[r2SCAN ΔSCF] amorphous InGaZnO4 of low density (5.24 g/cm³), defect-free, quenched sample 8 (remark: such values missed their lab check; a learned potential made the glass): change in the mean binding-energy difference O 1s less In 3d (relative to crystalline In2O3) = 0.03 eV, change in the mean binding-energy difference O 1s less Ga 2p (relative to crystalline β-Ga2O3) = -0.27 eV, change in the mean binding-energy difference O 1s less Zn 2p (relative to crystalline ZnO) = -0.36 eV
[r2SCAN ΔSCF] amorphous In-Ga oxide (In:Ga = 1:5), defect-free, quenched sample 1 (remark: such values missed their lab check; a learned potential made the glass): change in the mean binding-energy difference O 1s less In 3d (relative to crystalline In2O3) = 0.27 eV, change in the mean binding-energy difference O 1s less Ga 2p (relative to crystalline β-Ga2O3) = -0.11 eV